First-principles data

Q: What does harmonic transition-state theory on RPBE//rev-vdW-DF2 give for the reaction dmpd* → CH3C(CH2)CC(CH2)CH3* + H* on Ru(10-11) (dmpd: 2,4-dimethylpentadienyl)?
A: The lg(k_fwd/s⁻¹) at 200 °C is 10.8, the lg(k_fwd/s⁻¹) at 300 °C is 11.2, the lg(k_fwd/s⁻¹) at 400 °C is 11.6 and the common logarithm of the rate constant of the back reaction in s⁻¹ per site, at 300 °C and unit coverages is 6.1.

Task: estimate the harmonic transition-state theory on optB88-vdW//rev-vdW-DF2 result for MoOI2* dissociation to MoOI* + I* on O/Mo(110) with 10.7 O atoms/nm² (1.12 nm² cell) (remark: the same calculation in rev-vdW-DF2 missed its lab check on clean surfaces' barriers; the layer rearranges into a higher form than its reference, and a lower one may exist; an adsorbed state may be short-lived; the layer has a lower arrangement that the search missed; the barrier may be too high, as the path starts above the reactants' lowest state; no saddle, and the path may rise further).
Answer: lg(k_fwd/s⁻¹) at 200 °C -8.0, lg(k_fwd/s⁻¹) at 300 °C -4.5 and lg(k_fwd/s⁻¹) at 400 °C -2.0

Task: estimate the harmonic transition-state theory on RPBE//rev-vdW-DF2 result for the reaction RhO(Cp)* → RhO* + (Cp)* on Rh(111) (remark: DFT didn't follow the whole path).
Answer: lg(k_fwd/s⁻¹) at 200 °C 0.7, lg(k_fwd/s⁻¹) at 300 °C 2.7, lg(k_fwd/s⁻¹) at 400 °C 4.2 and common logarithm of the rate constant of the back reaction in s⁻¹ per site, at 300 °C and unit coverages 8.5

Q: What does harmonic transition-state theory on RPBE//rev-vdW-DF2 give for the surface dissociation step CHC* + * → C2* + H* on Co/Si-terminated CoSi2(110)?
A: The lg(k_fwd/s⁻¹) at 200 °C is 0.7, the lg(k_fwd/s⁻¹) at 300 °C is 2.9, the lg(k_fwd/s⁻¹) at 400 °C is 4.5 and the common logarithm of the rate constant of the back reaction in s⁻¹ per site, at 300 °C and unit coverages is 6.4.

Task: estimate the harmonic transition-state theory on RPBE//rev-vdW-DF2 result for the reaction Ir(MeCp)* → Ir(cyclo[C(CH2)CHCHCHCH])* + H* on Ir(211).
Answer: lg(k_fwd/s⁻¹) at 200 °C 5.9, lg(k_fwd/s⁻¹) at 300 °C 7.0, lg(k_fwd/s⁻¹) at 400 °C 7.8 and common logarithm of the rate constant of the back reaction in s⁻¹ per site, at 300 °C and unit coverages 2.4

Q: What does harmonic transition-state theory on RPBE//rev-vdW-DF2 give for the reaction CH3OH* → CH2OH* + H* on Al-terminated RuAl(100)?
A: The lg(k_fwd/s⁻¹) at 200 °C is -3.2, the lg(k_fwd/s⁻¹) at 300 °C is -0.5, the lg(k_fwd/s⁻¹) at 400 °C is 1.4, the common logarithm of the rate constant of the back reaction in s⁻¹ per site, at 300 °C and unit coverages is -1.1 and the log10 of the fraction of gas-phase collisions with the surface that lead to reaction at 300 °C is -14.6.